First-principles data

PET-MAD-S 1.6 (machine-learned potential) gives ZrSi4C5 in I-4 an E_f of -0.2 eV/atom.